Simulation summary

* CoCuAg8 (space group Cmmm, No. 65): r2SCAN+rVV10 (remark: not the ground state) magnetic moment 0.20 μB per atom
* LuFeNO (space group P4/mmm): HSE magnetic moment 1.00 μB per atom
* Sr2RuZnO6 (space group C2/m, No. 12): WC magnetic moment 0.20 μB per atom
* Cu2CoI4 (space group I-42m, No. 121): DFT-LDA magnetic moment 0.00 μB per atom
* Cu2CoSiS4 (space group I-42m): HISS (remark: not the ground state) magnetic moment 0.38 μB per atom
* Ti3Ta2NbFe3Ru3 (space group Cmm2, No. 35): optB86b-vdW magnetic moment 0.19 μB per atom
* CsVS2 (space group C2/c, No. 15): MS-PBEl magnetic moment 0.00 μB per atom
* MgSm2Y (space group P4mm, No. 99): GGA-PBEsol magnetic moment 3.29 μB per atom
* MnAu4 (space group I4/m): HSE magnetic moment 0.90 μB per atom; vs experimental value: saturation moment per atom = 0.83 μB (Ni4Mo type, 0 K, ordered state)
* MgTiFe4 (space group F-43m): GGA-PBEsol (remark: doubtful) magnetic moment 0.87 μB per atom
* CoCu (space group Amm2, No. 38): AM05 magnetic moment 0.78 μB per atom
* Hf3Co4Zn (space group R-3m): GGA-PBEsol magnetic moment 0.23 μB per atom
* CrGaNb2O8 (space group C2/m, No. 12): GGA-PBEsol magnetic moment 0.25 μB per atom
* KGdPo2 (space group P63/mmc, No. 194): LDA+U magnetic moment 1.75 μB per atom
* L12 MnNi3 (space group Pm-3m, No. 221), +2% strain applied along the [001] axis: HSE magnetic moment 1.47 μB per atom; vs experimental value: unstrained MnNi3 (Cu3Au type, Pm-3m): saturation moment per atom = 1.1 μB (0 K, ordered state)
* Co3CuN (space group Pm-3m, No. 221): GGA-PBEsol magnetic moment 0.78 μB per atom
* Co3PtN (space group Pm-3m, No. 221): PBEsol+SOC magnetic moment 0.99 μB per atom
* MnSiO3 (space group R-3), +1.6% biaxial strain in the (0001) plane, other dimensions held: HISS magnetic moment 0.00 μB per atom
* MnRuPtAl (space group F-43m, No. 216): DFT-LDA magnetic moment 1.00 μB per atom
* RuHCl6 (space group C2/m, No. 12), at 2 gigapascals: rVV10 magnetic moment 0.00 μB per atom
* MoTeS4 (space group P2/m, No. 10): DFT-LDA magnetic moment 0.00 μB per atom
* MnFePt4Ni4 (space group P2/m, No. 10): r²SCAN (remark: not the ground state) magnetic moment 1.06 μB per atom
* Mn2CoZn (space group P4mm, No. 99): PBEsol+SOC magnetic moment 1.67 μB per atom
* LaFe2Ga2 (space group I4/mmm, No. 139): DFT-LDA magnetic moment 0.68 μB per atom